Within MACE-MPA-0+D3(BJ) (machine-learned potential), SnPtS2Se2 (P3m1) (-1.2% uniaxial strain along [1-100]) is found to have a total energy per atom referenced to zero strain of 1.096 meV per atom and a uniaxial stress (tension positive) of -1.316 GPa.

GaAl3P2Sb2 (P-4m2) (+1% biaxial strain in the (001) plane) was studied in r²SCAN+D3(BJ), where its average electron effective mass equals 0.41 m₀.

Within SevenNet-l3i5 (machine-learned potential), BaPbZrNbO₆ (Pmm2) is found to have a heat of formation of -2.56 eV per atom.

Within DFT (LDA), TaWSe2Te2 (P-6m2) (remark: doubtful: it includes the strain energy of another functional's geometry) is found to have a heat of formation of -0.46 eV per atom.